Relaxed structures from a DFT study of the reaction OH* + aniline → NHPh* + H2O (surface group's replacement) on amorphous InGaZnO4 with 6.9 OH per nm²

They can include metastable forms, forms that only their symmetry keeps from distorting, and reference structures, such as a clean host or a free molecule. Many lattices were held, and may come from another functional. Learned potentials proposed many of the starting structures, and made any amorphous part.

A slab (6 C, 12 Ga, 21 H, 12 In, 1 N, 55 O and 12 Zn atoms), relaxed in r2SCAN+rVV10 with the first 49 atoms held:
119
Lattice="10.829 0 0 0.3179 10.7511 0 0 0 30" pbc="T T F"
H 6.159 1.301 6.038
H 9.985 6.903 6
O 6.706 1.677 6.732
H 1.832 8.44 6.737
O 10.09 6.826 6.95
O 8.868 9.608 7.05
H 6.772 5.285 7.134
O 2.513 8.651 7.381
H 3.297 10.146 7.561
Zn 3.717 7.121 7.902
Zn 6.086 3.032 8.03
O 6.423 4.947 7.963
O 2.601 5.678 8.016
In 7.698 0.346 8.124
Zn 0.766 6.134 8.088
Ga 9.493 8.29 8.071
O 3.888 10.652 8.162
O 5.386 7.717 8.442
O 4.489 2.702 9.114
O 0.259 7.92 9.051
O 1.716 3.176 9.243
Zn 1.709 9.127 9.236
Ga 4.83 9.322 9.173
O 7.258 2.042 9.269
In 2.622 1.39 9.402
H 9.552 5.044 9.396
O 10.501 5.272 9.447
O 8.415 7.617 9.45
O 6.345 10.305 9.376
In 3.377 4.463 9.578
In 6.727 6.307 9.645
O 9.246 10.39 9.787
O 0.994 0.127 9.881
O 3.435 8.628 10.243
In 5.629 1.426 10.6
O 8.09 4.944 10.619
O 4.987 5.459 10.582
Ga 10.218 0.599 10.681
O 9.913 2.411 10.734
Zn 8.079 2.971 10.749
In 10.23 7.105 10.838
In 7.68 9.351 10.783
In 0.573 3.853 10.89
O 3.678 0.929 11.12
O 2.184 5.177 11.183
Zn 4.381 7.154 11.381
O 6.286 7.765 11.385
O 6.467 2.804 11.964
Zn 2.419 8.978 11.968
O 0.554 8.521 11.874
O 6.557 0.059 11.992
O 1.529 2.352 12.114
O 10.412 5.518 12.209
Zn 5.667 4.583 12.292
Ga 8.693 4.948 12.431
O 9.935 0.353 12.525
O 8.765 8.288 12.46
Ga 2.885 1.201 12.86
O 3.33 7.372 12.932
Ga 7.111 7.487 13.067
Ga 10.267 9.34 13.1
O 8.899 3.268 13.222
O 7.194 5.655 13.213
In 2.295 5.492 13.267
O 3.01 10.129 13.325
In 10.755 2.173 13.465
In 6.598 1.303 13.59
O 4.242 4.617 13.648
O 4.463 1.649 13.903
O 6.008 8.174 14.305
Zn 4.12 8.736 14.265
O 1.643 1.363 14.472
O 0.948 4.072 14.543
O 1.19 6.639 14.713
Ga 4.721 3.264 14.765
O 10.777 9.661 14.838
O 7.459 0.055 15.033
Ga 8.408 3.386 15.033
H 4.568 0.25 15.149
O 6.594 2.976 15.065
H 1.716 7.352 15.173
Zn 1.875 10.319 15.183
O 9.748 2.151 15.503
O 9.077 5.004 15.57
Ga 6.797 9.311 15.558
O 5.018 10.162 15.628
Ga 0.188 5.398 15.726
O 2.624 8.571 15.717
Zn 9.211 0.327 15.765
O 8.312 8.141 15.775
In 1.474 2.583 16.121
O 3.619 3.239 16.297
Zn 10.278 8.518 16.33
Ga 8.498 6.491 16.544
H 2.955 8.629 16.619
H 3.578 4.096 16.741
O 10.33 6.727 16.972
O 1.471 0.712 17.061
O 1.004 4.361 17.183
O 10.166 10.189 17.402
H 0.637 0.434 17.483
H 5.261 9.237 17.479
N 6.228 8.933 17.588
H 5.77 0.817 17.72
O 7.163 6.207 17.758
H 6.31 7.932 17.802
H 6.977 5.28 17.927
H 0.556 4.454 18.029
H 9.572 10.152 18.161
C 6.451 0.391 18.452
C 6.928 9.756 18.517
C 7.178 1.2 19.315
H 7.055 2.277 19.263
C 7.81 9.188 19.433
H 7.925 8.108 19.464
C 8.063 0.644 20.236
C 8.532 10.013 20.292
H 8.631 1.282 20.903
H 9.222 9.569 21.002

A slab (6 C, 12 Ga, 21 H, 12 In, 1 N, 55 O and 12 Zn atoms), relaxed in r2SCAN+rVV10 with the first 49 atoms held:
119
Lattice="10.829 0 0 0.3179 10.7511 0 0 0 30" pbc="T T F"
H 6.159 1.301 6.038
H 9.985 6.903 6
O 6.706 1.677 6.732
H 1.832 8.44 6.737
O 10.09 6.826 6.95
O 8.868 9.608 7.05
H 6.772 5.285 7.134
O 2.513 8.651 7.381
H 3.297 10.146 7.561
Zn 3.717 7.121 7.902
Zn 6.086 3.032 8.03
O 6.423 4.947 7.963
O 2.601 5.678 8.016
In 7.698 0.346 8.124
Zn 0.766 6.134 8.088
Ga 9.493 8.29 8.071
O 3.888 10.652 8.162
O 5.386 7.717 8.442
O 4.489 2.702 9.114
O 0.259 7.92 9.051
O 1.716 3.176 9.243
Zn 1.709 9.127 9.236
Ga 4.83 9.322 9.173
O 7.258 2.042 9.269
In 2.622 1.39 9.402
H 9.552 5.044 9.396
O 10.501 5.272 9.447
O 8.415 7.617 9.45
O 6.345 10.305 9.376
In 3.377 4.463 9.578
In 6.727 6.307 9.645
O 9.246 10.39 9.787
O 0.994 0.127 9.881
O 3.435 8.628 10.243
In 5.629 1.426 10.6
O 8.09 4.944 10.619
O 4.987 5.459 10.582
Ga 10.218 0.599 10.681
O 9.913 2.411 10.734
Zn 8.079 2.971 10.749
In 10.23 7.105 10.838
In 7.68 9.351 10.783
In 0.573 3.853 10.89
O 3.678 0.929 11.12
O 2.184 5.177 11.183
Zn 4.381 7.154 11.381
O 6.286 7.765 11.385
O 6.467 2.804 11.964
Zn 2.419 8.978 11.968
O 0.59 8.467 11.9
O 6.599 0.091 11.977
O 1.536 2.378 12.151
O 10.404 5.507 12.215
Zn 5.677 4.594 12.284
Ga 8.682 4.941 12.439
O 8.814 8.308 12.371
O 9.972 0.335 12.524
Ga 2.878 1.22 12.865
O 3.365 7.377 12.974
Ga 7.202 7.522 13.117
Ga 10.317 9.318 13.117
O 8.896 3.255 13.233
O 7.177 5.677 13.215
In 2.308 5.471 13.267
O 2.921 10.163 13.292
In 10.764 2.135 13.491
In 6.607 1.322 13.57
O 4.244 4.586 13.639
O 4.467 1.602 13.936
O 6.023 8.603 14.052
Zn 4.149 8.853 14.067
O 1.662 1.366 14.538
O 0.947 4.077 14.545
Ga 4.721 3.241 14.764
O 1.283 6.609 14.762
O 10.764 9.648 14.857
Ga 8.415 3.346 15.047
O 7.489 0.128 15.064
O 6.593 2.96 15.066
O 8.255 7.807 15.068
H 4.168 0.155 15.288
H 1.743 7.317 15.275
Ga 7.131 9.23 15.363
Zn 2.09 10.372 15.389
O 9.765 2.131 15.515
O 9.109 4.931 15.62
Ga 0.196 5.398 15.728
O 4.171 10.084 15.714
Zn 9.316 0.285 15.754
In 1.471 2.639 16.144
O 3.636 3.236 16.304
Ga 8.521 6.534 16.343
O 1.962 8.608 16.323
Zn 10.818 8.534 16.501
H 5.246 9.569 16.735
H 3.654 4.073 16.785
O 10.274 6.77 16.913
H 5.773 1.141 17.052
H 2.534 8.652 17.094
N 6.199 9.236 17.126
O 1.418 0.865 17.224
O 1.03 4.434 17.206
O 10.073 10.116 17.44
O 7.108 6.544 17.509
H 6.193 8.262 17.456
H 0.564 0.61 17.607
C 6.285 0.753 17.925
H 0.543 4.501 18.033
H 9.409 10.037 18.134
C 6.725 10.128 18.113
H 7.157 5.846 18.168
H 6.748 2.691 18.695
C 6.844 1.621 18.853
C 7.394 9.626 19.228
H 7.486 8.551 19.355
C 7.521 1.131 19.966
C 7.949 10.508 20.152
H 7.961 1.814 20.685
H 8.473 10.115 21.017

A slab (6 C, 12 Ga, 21 H, 12 In, 1 N, 55 O and 12 Zn atoms), relaxed in r2SCAN+rVV10 with the first 49 atoms held:
119
Lattice="10.829 0 0 0.3179 10.7511 0 0 0 30" pbc="T T F"
H 6.159 1.301 6.038
H 9.985 6.903 6
O 6.706 1.677 6.732
H 1.832 8.44 6.737
O 10.09 6.826 6.95
O 8.868 9.608 7.05
H 6.772 5.285 7.134
O 2.513 8.651 7.381
H 3.297 10.146 7.561
Zn 3.717 7.121 7.902
Zn 6.086 3.032 8.03
O 6.423 4.947 7.963
O 2.601 5.678 8.016
In 7.698 0.346 8.124
Zn 0.766 6.134 8.088
Ga 9.493 8.29 8.071
O 3.888 10.652 8.162
O 5.386 7.717 8.442
O 4.489 2.702 9.114
O 0.259 7.92 9.051
O 1.716 3.176 9.243
Zn 1.709 9.127 9.236
Ga 4.83 9.322 9.173
O 7.258 2.042 9.269
In 2.622 1.39 9.402
H 9.552 5.044 9.396
O 10.501 5.272 9.447
O 8.415 7.617 9.45
O 6.345 10.305 9.376
In 3.377 4.463 9.578
In 6.727 6.307 9.645
O 9.246 10.39 9.787
O 0.994 0.127 9.881
O 3.435 8.628 10.243
In 5.629 1.426 10.6
O 8.09 4.944 10.619
O 4.987 5.459 10.582
Ga 10.218 0.599 10.681
O 9.913 2.411 10.734
Zn 8.079 2.971 10.749
In 10.23 7.105 10.838
In 7.68 9.351 10.783
In 0.573 3.853 10.89
O 3.678 0.929 11.12
O 2.184 5.177 11.183
Zn 4.381 7.154 11.381
O 6.286 7.765 11.385
O 6.467 2.804 11.964
Zn 2.419 8.978 11.968
O 0.586 8.48 11.901
O 6.58 0.085 11.967
O 1.543 2.371 12.13
O 10.401 5.507 12.215
Zn 5.69 4.603 12.28
Ga 8.678 4.944 12.442
O 8.814 8.313 12.364
O 9.979 0.343 12.526
Ga 2.892 1.228 12.861
O 3.358 7.368 12.962
Ga 10.293 9.325 13.114
O 8.892 3.25 13.229
O 7.172 5.683 13.209
Ga 7.214 7.536 13.159
In 2.326 5.445 13.266
O 2.938 10.151 13.322
In 10.771 2.151 13.478
In 6.668 1.322 13.552
O 4.255 4.553 13.629
O 4.496 1.573 13.95
Zn 4.19 8.849 13.992
O 6.025 8.615 14.098
O 1.694 1.39 14.504
O 0.961 4.07 14.527
Ga 4.755 3.229 14.768
O 1.328 6.592 14.762
O 10.799 9.653 14.847
O 7.585 0.072 14.947
O 8.244 7.795 15.023
O 6.622 2.944 15.064
Ga 8.441 3.347 15.055
H 4.229 0.369 15.168
H 1.806 7.296 15.259
Zn 1.94 10.37 15.277
Ga 7.138 9.238 15.437
O 9.794 2.127 15.509
O 9.138 4.941 15.585
Ga 0.214 5.394 15.713
O 4.255 10.304 15.66
Zn 9.317 0.287 15.795
In 1.484 2.634 16.136
O 3.651 3.199 16.291
Ga 8.539 6.545 16.319
O 2.058 8.637 16.25
H 4.907 10.073 16.382
Zn 10.892 8.528 16.5
H 6.283 1.257 16.877
H 3.74 3.973 16.859
O 10.303 6.78 16.873
H 2.618 8.729 17.028
O 1.407 0.82 17.141
O 1.028 4.417 17.194
N 6.362 9.367 17.17
O 10.124 10.089 17.439
O 7.153 6.473 17.497
H 0.583 0.583 17.595
H 6.318 8.424 17.56
C 6.679 0.877 17.813
H 0.535 4.474 18.018
H 9.457 9.993 18.131
C 6.929 10.254 18.095
H 7.34 5.902 18.248
H 7.308 2.813 18.462
C 7.266 1.755 18.713
C 7.442 9.804 19.322
H 7.393 8.743 19.555
C 7.787 1.3 19.923
C 8.017 10.696 20.223
H 8.246 1.989 20.623
H 8.411 10.321 21.163

A slab (6 C, 12 Ga, 21 H, 12 In, 1 N, 55 O and 12 Zn atoms), relaxed in r2SCAN+rVV10 with the first 49 atoms held:
119
Lattice="10.829 0 0 0.3179 10.7511 0 0 0 30" pbc="T T F"
H 6.159 1.301 6.038
H 9.985 6.903 6
O 6.706 1.677 6.732
H 1.832 8.44 6.737
O 10.09 6.826 6.95
O 8.868 9.608 7.05
H 6.772 5.285 7.134
O 2.513 8.651 7.381
H 3.297 10.146 7.561
Zn 3.717 7.121 7.902
Zn 6.086 3.032 8.03
O 6.423 4.947 7.963
O 2.601 5.678 8.016
In 7.698 0.346 8.124
Zn 0.766 6.134 8.088
Ga 9.493 8.29 8.071
O 3.888 10.652 8.162
O 5.386 7.717 8.442
O 4.489 2.702 9.114
O 0.259 7.92 9.051
O 1.716 3.176 9.243
Zn 1.709 9.127 9.236
Ga 4.83 9.322 9.173
O 7.258 2.042 9.269
In 2.622 1.39 9.402
H 9.552 5.044 9.396
O 10.501 5.272 9.447
O 8.415 7.617 9.45
O 6.345 10.305 9.376
In 3.377 4.463 9.578
In 6.727 6.307 9.645
O 9.246 10.39 9.787
O 0.994 0.127 9.881
O 3.435 8.628 10.243
In 5.629 1.426 10.6
O 8.09 4.944 10.619
O 4.987 5.459 10.582
Ga 10.218 0.599 10.681
O 9.913 2.411 10.734
Zn 8.079 2.971 10.749
In 10.23 7.105 10.838
In 7.68 9.351 10.783
In 0.573 3.853 10.89
O 3.678 0.929 11.12
O 2.184 5.177 11.183
Zn 4.381 7.154 11.381
O 6.286 7.765 11.385
O 6.467 2.804 11.964
Zn 2.419 8.978 11.968
O 0.557 8.511 11.89
O 6.578 0.069 11.981
O 1.543 2.36 12.121
O 10.407 5.536 12.216
Zn 5.669 4.574 12.291
Ga 8.681 4.98 12.44
O 9.955 0.338 12.533
O 8.757 8.304 12.49
Ga 2.897 1.187 12.876
O 3.311 7.324 12.907
Ga 7.088 7.533 13.071
Ga 10.28 9.331 13.126
O 8.903 3.291 13.196
O 7.177 5.704 13.224
In 2.303 5.438 13.282
O 3.058 10.101 13.327
In 10.753 2.172 13.45
In 6.564 1.271 13.605
O 4.266 4.618 13.666
O 4.461 1.646 13.901
O 6.02 8.415 14.249
Zn 4.101 8.619 14.178
O 1.62 1.319 14.457
O 0.969 4.073 14.53
Ga 4.739 3.249 14.772
O 1.324 6.615 14.817
O 10.764 9.581 14.888
O 7.454 0.024 15.047
O 6.614 2.953 15.047
Ga 8.42 3.395 15.009
Zn 1.871 10.282 15.219
H 1.848 7.306 15.284
O 9.747 2.142 15.467
O 9.118 5.012 15.518
Ga 0.22 5.389 15.747
O 2.886 8.672 15.746
Ga 6.901 9.261 15.656
Zn 9.223 0.328 15.771
O 8.217 8.047 16.05
In 1.498 2.559 16.101
O 3.632 3.191 16.294
Zn 10.224 8.498 16.461
H 3.434 8.846 16.526
Ga 8.513 6.352 16.693
H 3.654 3.996 16.826
O 5.496 9.647 16.775
H 5.371 10.599 16.86
O 1.485 0.685 17.035
O 10.347 6.683 17.004
O 0.993 4.303 17.177
O 10.135 10.204 17.407
H 0.678 0.414 17.51
O 7.246 5.705 17.81
H 0.585 4.392 18.044
H 7.339 4.761 17.972
H 9.6 10.231 18.214
H 5.834 8.683 18.514
H 6.59 7.213 18.896
N 6.426 8.177 19.166
H 6.3 0.056 19.339
C 7.527 8.872 19.6
C 7.509 10.278 19.666
H 8.724 7.122 19.978
C 8.689 8.207 20.034
C 8.276 0.227 20.177
H 8.229 1.311 20.234
C 9.769 8.919 20.534
C 9.736 10.31 20.619
H 10.652 8.379 20.861
H 10.264 0.109 21.014

A slab (6 C, 12 Ga, 21 H, 12 In, 1 N, 55 O and 12 Zn atoms), relaxed in r2SCAN+rVV10 with the first 49 atoms held:
119
Lattice="10.829 0 0 0.3179 10.7511 0 0 0 30" pbc="T T F"
H 6.159 1.301 6.038
H 9.985 6.903 6
O 6.706 1.677 6.732
H 1.831 8.44 6.737
O 10.09 6.826 6.95
O 8.868 9.608 7.05
H 6.772 5.285 7.134
O 2.513 8.651 7.381
H 3.297 10.146 7.561
Zn 3.717 7.121 7.902
Zn 6.086 3.032 8.03
O 6.423 4.947 7.963
O 2.601 5.678 8.016
In 7.698 0.346 8.124
Zn 0.766 6.134 8.088
Ga 9.493 8.29 8.071
O 3.888 10.652 8.162
O 5.386 7.717 8.442
O 4.489 2.702 9.114
O 0.259 7.92 9.051
O 1.716 3.176 9.243
Zn 1.709 9.127 9.236
Ga 4.83 9.322 9.173
O 7.258 2.042 9.269
In 2.622 1.39 9.402
H 9.552 5.044 9.396
O 10.501 5.272 9.447
O 6.345 10.305 9.376
O 8.415 7.617 9.45
In 3.377 4.463 9.578
In 6.727 6.307 9.645
O 9.246 10.389 9.787
O 0.994 0.127 9.881
O 3.435 8.629 10.243
In 5.629 1.426 10.6
O 8.09 4.944 10.619
O 4.987 5.459 10.582
Ga 10.218 0.599 10.681
O 9.913 2.411 10.734
Zn 8.079 2.971 10.749
In 10.23 7.105 10.838
In 7.68 9.351 10.783
In 0.573 3.853 10.89
O 3.678 0.929 11.12
O 2.184 5.177 11.183
Zn 4.381 7.154 11.381
O 6.287 7.765 11.385
O 6.467 2.804 11.964
Zn 2.419 8.977 11.968
O 0.569 8.503 11.885
O 6.579 0.068 11.982
O 1.54 2.363 12.128
O 10.407 5.542 12.224
Zn 5.673 4.576 12.29
Ga 8.679 4.978 12.442
O 8.772 8.321 12.444
O 9.963 0.353 12.532
Ga 2.895 1.196 12.87
O 3.292 7.316 12.91
Ga 7.125 7.547 13.095
Ga 10.284 9.344 13.089
O 8.909 3.296 13.2
O 7.177 5.713 13.228
In 2.292 5.419 13.287
O 3.032 10.106 13.337
In 10.768 2.186 13.483
In 6.548 1.257 13.605
O 4.257 4.607 13.65
O 4.455 1.632 13.888
Zn 4.095 8.625 14.139
O 5.993 8.478 14.208
O 1.663 1.355 14.479
O 0.945 4.058 14.539
Ga 4.727 3.235 14.762
O 10.832 9.624 14.838
O 1.377 6.537 14.917
O 6.595 2.937 15.022
Ga 8.396 3.342 15.008
O 7.427 0.041 15.092
Zn 1.905 10.306 15.204
H 1.858 7.289 15.319
O 9.724 2.098 15.445
O 8.386 7.912 15.42
O 9.086 4.93 15.576
Ga 7.036 9.173 15.575
Zn 9.233 0.31 15.773
Ga 0.183 5.309 15.799
O 2.953 8.69 15.776
In 1.629 2.588 16.127
Zn 10.281 8.412 16.222
O 3.673 3.27 16.301
Ga 8.472 6.399 16.512
H 3.84 6.505 16.483
H 3.435 8.851 16.598
H 3.771 4.206 16.66
O 1.507 0.671 17.018
O 10.295 6.685 16.968
N 4.194 5.812 17.136
O 6.114 9.021 17.15
O 0.753 4.147 17.239
H 5.221 5.844 17.169
O 9.962 10.014 17.369
H 0.766 0.459 17.602
O 7.036 6.269 17.596
H 6.017 9.852 17.623
H 1.855 6.974 17.73
H 6.715 7.177 17.749
H 1.168 4.592 17.993
H 9.309 9.94 18.07
C 3.608 5.916 18.412
C 2.351 6.505 18.576
H 5.223 4.891 19.389
C 4.241 5.336 19.515
C 1.726 6.492 19.819
H 0.743 6.943 19.915
C 3.614 5.34 20.754
C 2.352 5.907 20.914
H 4.115 4.887 21.604
H 1.865 5.896 21.884

A slab (6 C, 12 Ga, 21 H, 12 In, 1 N, 55 O and 12 Zn atoms), relaxed in r2SCAN+rVV10 with the first 49 atoms held:
119
Lattice="10.829 0 0 0.3179 10.7511 0 0 0 30" pbc="T T F"
H 6.159 1.301 6.038
H 9.985 6.903 6
O 6.706 1.677 6.732
H 1.831 8.44 6.737
O 10.09 6.826 6.95
O 8.868 9.608 7.05
H 6.772 5.285 7.134
O 2.513 8.651 7.381
H 3.297 10.146 7.561
Zn 3.717 7.121 7.902
Zn 6.086 3.032 8.03
O 6.423 4.947 7.963
O 2.601 5.678 8.016
In 7.698 0.346 8.124
Zn 0.766 6.134 8.088
Ga 9.493 8.29 8.071
O 3.888 10.652 8.162
O 5.386 7.717 8.442
O 4.489 2.702 9.114
O 0.259 7.92 9.051
O 1.716 3.176 9.243
Zn 1.709 9.127 9.236
Ga 4.83 9.322 9.173
O 7.258 2.042 9.269
In 2.622 1.39 9.402
H 9.552 5.044 9.396
O 10.501 5.272 9.447
O 6.345 10.305 9.376
O 8.415 7.617 9.45
In 3.377 4.463 9.578
In 6.727 6.307 9.645
O 9.246 10.389 9.787
O 0.994 0.127 9.881
O 3.435 8.629 10.243
In 5.629 1.426 10.6
O 8.09 4.944 10.619
O 4.987 5.459 10.582
Ga 10.218 0.599 10.681
O 9.913 2.411 10.734
Zn 8.079 2.971 10.749
In 10.23 7.105 10.838
In 7.68 9.351 10.783
In 0.573 3.853 10.89
O 3.678 0.929 11.12
O 2.184 5.177 11.183
Zn 4.381 7.154 11.381
O 6.287 7.765 11.385
O 6.467 2.804 11.964
Zn 2.419 8.977 11.968
O 0.558 8.509 11.891
O 6.576 0.065 11.983
O 1.542 2.358 12.126
O 10.41 5.545 12.22
Zn 5.677 4.573 12.282
Ga 8.685 4.981 12.441
O 9.968 0.348 12.538
O 8.757 8.314 12.493
Ga 2.9 1.194 12.876
O 3.298 7.321 12.905
Ga 7.091 7.534 13.072
Ga 10.283 9.343 13.113
O 8.915 3.295 13.187
O 7.18 5.707 13.222
In 2.31 5.422 13.285
O 3.04 10.106 13.332
In 10.774 2.185 13.486
In 6.563 1.258 13.611
O 4.273 4.614 13.646
O 4.465 1.644 13.895
O 6.003 8.408 14.243
Zn 4.093 8.623 14.156
O 1.658 1.342 14.483
O 0.972 4.062 14.522
Ga 4.75 3.25 14.762
O 1.388 6.556 14.898
O 10.793 9.591 14.879
O 6.618 2.945 15.03
Ga 8.417 3.383 14.997
O 7.434 0.005 15.07
Zn 1.897 10.294 15.228
H 1.871 7.29 15.33
O 9.717 2.115 15.445
O 9.114 5.005 15.491
Ga 6.891 9.231 15.655
Zn 9.221 0.316 15.763
Ga 0.205 5.336 15.768
O 2.963 8.701 15.79
O 8.23 8.007 15.955
In 1.647 2.597 16.121
O 3.694 3.299 16.302
Zn 10.22 8.465 16.366
H 3.578 8.958 16.501
H 3.806 4.222 16.678
Ga 8.511 6.337 16.663
H 4.013 6.598 16.667
O 5.547 9.475 16.869
O 1.528 0.693 17.029
O 10.339 6.681 16.995
O 0.735 4.15 17.212
H 5.518 10.373 17.214
N 4.273 5.829 17.278
H 5.29 5.811 17.416
O 10.043 10.137 17.424
H 0.759 0.486 17.581
O 7.2 5.741 17.765
H 1.992 7.13 17.756
H 1.134 4.601 17.971
H 9.394 10.096 18.133
H 7.444 4.905 18.175
C 3.549 5.833 18.484
C 2.334 6.517 18.585
H 4.926 4.521 19.486
C 3.985 5.057 19.563
C 1.562 6.41 19.737
H 0.614 6.936 19.781
C 3.216 4.97 20.715
C 1.997 5.638 20.809
H 3.568 4.366 21.545
H 1.395 5.557 21.708

A slab (6 C, 12 Ga, 21 H, 12 In, 1 N, 55 O and 12 Zn atoms), relaxed in r2SCAN+rVV10 with the first 49 atoms held:
119
Lattice="10.829 0 0 0.3179 10.7511 0 0 0 30" pbc="T T F"
H 6.159 1.301 6.038
H 9.985 6.903 6
O 6.706 1.677 6.732
H 1.832 8.44 6.737
O 10.09 6.826 6.95
O 8.868 9.608 7.05
H 6.772 5.285 7.134
O 2.513 8.651 7.381
H 3.297 10.146 7.561
Zn 3.717 7.121 7.902
Zn 6.086 3.032 8.03
O 6.423 4.947 7.963
O 2.601 5.678 8.016
In 7.698 0.346 8.124
Zn 0.766 6.134 8.088
Ga 9.493 8.29 8.071
O 3.888 10.652 8.162
O 5.386 7.717 8.442
O 4.489 2.702 9.114
O 0.259 7.92 9.051
O 1.716 3.176 9.243
Zn 1.709 9.127 9.236
Ga 4.83 9.322 9.173
O 7.258 2.042 9.269
In 2.622 1.39 9.402
H 9.552 5.044 9.396
O 10.501 5.272 9.447
O 8.415 7.617 9.45
O 6.345 10.305 9.376
In 3.377 4.463 9.578
In 6.727 6.307 9.645
O 9.246 10.39 9.787
O 0.994 0.127 9.881
O 3.435 8.628 10.243
In 5.629 1.426 10.6
O 8.09 4.944 10.619
O 4.987 5.459 10.582
Ga 10.218 0.599 10.681
O 9.913 2.411 10.734
Zn 8.079 2.971 10.749
In 10.23 7.105 10.838
In 7.68 9.351 10.783
In 0.573 3.853 10.89
O 3.678 0.929 11.12
O 2.184 5.177 11.183
Zn 4.381 7.154 11.381
O 6.286 7.765 11.385
O 6.467 2.804 11.964
Zn 2.419 8.978 11.968
O 0.582 8.487 11.884
O 6.601 0.082 11.986
O 1.538 2.351 12.112
O 10.381 5.499 12.216
Zn 5.675 4.586 12.3
O 8.79 8.316 12.406
O 9.965 0.345 12.53
Ga 8.668 4.906 12.502
Ga 2.906 1.201 12.868
O 3.312 7.324 12.913
Ga 7.149 7.547 13.096
Ga 10.288 9.333 13.071
O 7.168 5.714 13.226
O 8.853 3.214 13.31
In 2.308 5.431 13.271
O 3.052 10.104 13.332
In 10.753 2.199 13.448
In 6.609 1.331 13.577
O 4.255 4.61 13.663
O 4.47 1.629 13.879
Zn 4.133 8.626 14.127
O 6.029 8.534 14.2
O 1.654 1.349 14.46
O 1.012 4.08 14.508
Ga 4.707 3.227 14.762
O 1.317 6.647 14.808
O 10.862 9.633 14.813
O 6.574 2.966 15.015
O 7.495 0.126 15.08
Ga 8.424 3.322 15.227
O 8.439 7.938 15.234
Zn 1.938 10.298 15.156
O 9.191 4.999 15.349
H 1.894 7.301 15.264
O 9.877 2.114 15.522
Ga 7.133 9.232 15.512
Zn 9.329 0.305 15.72
Ga 0.242 5.368 15.717
O 2.939 8.676 15.735
In 1.454 2.551 16.114
Zn 10.358 8.394 16.175
O 3.608 3.179 16.298
Ga 8.499 6.424 16.29
H 3.337 8.724 16.61
H 3.592 4.019 16.775
O 10.273 6.685 16.929
O 1.456 0.636 17.023
O 1.017 4.327 17.17
O 6.526 9.019 17.228
O 7.039 6.068 17.299
O 9.836 9.94 17.338
H 7.27 2.465 17.399
N 7.845 3.303 17.408
H 7.233 4.125 17.472
H 6.573 6.901 17.474
H 0.723 0.408 17.609
H 6.033 9.773 17.567
H 9.021 9.739 17.816
H 0.521 4.368 18.001
H 9.235 1.188 18.272
C 8.82 3.297 18.448
C 9.489 2.118 18.771
H 8.61 5.391 18.883
C 9.153 4.479 19.109
C 10.498 2.126 19.725
H 0.181 1.199 19.965
C 10.172 4.481 20.057
C 10.857 3.309 20.365
H 10.428 5.411 20.553
H 0.824 3.316 21.101

A slab (6 C, 12 Ga, 21 H, 12 In, 1 N, 55 O and 12 Zn atoms), relaxed in r2SCAN+rVV10 with the first 49 atoms held:
119
Lattice="10.829 0 0 0.3179 10.7511 0 0 0 30" pbc="T T F"
H 6.159 1.301 6.038
H 9.985 6.903 6
O 6.706 1.677 6.732
H 1.831 8.44 6.737
O 10.09 6.826 6.95
O 8.868 9.608 7.05
H 6.772 5.285 7.134
O 2.513 8.651 7.381
H 3.297 10.146 7.561
Zn 3.717 7.121 7.902
Zn 6.086 3.032 8.03
O 6.423 4.947 7.963
O 2.601 5.678 8.016
In 7.698 0.346 8.124
Zn 0.766 6.134 8.088
Ga 9.493 8.29 8.071
O 3.888 10.652 8.162
O 5.386 7.717 8.442
O 4.489 2.702 9.114
O 0.259 7.92 9.051
O 1.716 3.176 9.243
Zn 1.709 9.127 9.236
Ga 4.83 9.322 9.173
O 7.258 2.042 9.269
In 2.622 1.39 9.402
H 9.552 5.044 9.396
O 10.501 5.272 9.447
O 6.345 10.305 9.376
O 8.415 7.617 9.45
In 3.377 4.463 9.578
In 6.727 6.307 9.645
O 9.246 10.389 9.787
O 0.994 0.127 9.881
O 3.435 8.629 10.243
In 5.629 1.426 10.6
O 8.09 4.944 10.619
O 4.987 5.459 10.582
Ga 10.218 0.599 10.681
O 9.913 2.411 10.734
Zn 8.079 2.971 10.749
In 10.23 7.105 10.838
In 7.68 9.351 10.783
In 0.573 3.853 10.89
O 3.678 0.929 11.12
O 2.184 5.177 11.183
Zn 4.381 7.154 11.381
O 6.287 7.765 11.385
O 6.467 2.804 11.964
Zn 2.419 8.977 11.968
O 0.582 8.484 11.886
O 6.6 0.082 11.985
O 1.538 2.351 12.112
O 10.381 5.499 12.217
Zn 5.674 4.586 12.3
O 8.79 8.317 12.403
O 9.965 0.344 12.529
Ga 8.668 4.906 12.503
Ga 2.905 1.201 12.868
O 3.313 7.323 12.914
Ga 7.151 7.548 13.099
Ga 10.288 9.332 13.071
O 7.167 5.714 13.226
O 8.85 3.213 13.307
In 2.308 5.431 13.271
O 3.051 10.105 13.331
In 10.751 2.198 13.446
In 6.605 1.333 13.575
O 4.255 4.611 13.665
O 4.467 1.629 13.881
Zn 4.13 8.627 14.127
O 6.025 8.536 14.2
O 1.651 1.348 14.46
O 1.01 4.08 14.505
Ga 4.705 3.227 14.764
O 1.316 6.647 14.806
O 10.86 9.632 14.814
O 6.572 2.966 15.017
O 7.498 0.129 15.07
Ga 8.421 3.32 15.224
O 8.433 7.931 15.212
Zn 1.935 10.298 15.153
O 9.189 4.996 15.342
H 1.89 7.3 15.264
O 9.877 2.115 15.521
Ga 7.139 9.235 15.503
Zn 9.33 0.307 15.721
Ga 0.239 5.368 15.712
O 2.937 8.679 15.736
In 1.448 2.552 16.112
Zn 10.35 8.396 16.176
O 3.603 3.181 16.3
Ga 8.494 6.422 16.277
H 3.33 8.728 16.613
H 3.585 4.021 16.774
O 10.265 6.684 16.922
O 1.449 0.639 17.022
O 1.013 4.329 17.167
O 6.57 9.025 17.234
O 7.039 6.066 17.293
O 9.8 9.932 17.335
H 7.269 2.463 17.398
N 7.845 3.301 17.408
H 7.235 4.123 17.472
H 6.581 6.901 17.478
H 0.73 0.42 17.627
H 6.06 9.767 17.572
H 8.967 9.726 17.781
H 0.515 4.369 17.996
H 9.219 1.177 18.283
C 8.821 3.291 18.447
C 9.481 2.108 18.776
H 8.627 5.388 18.873
C 9.161 4.474 19.103
C 10.49 2.114 19.731
H 0.166 1.184 19.976
C 10.18 4.473 20.051
C 10.857 3.298 20.365
H 10.443 5.403 20.544
H 0.823 3.302 21.102
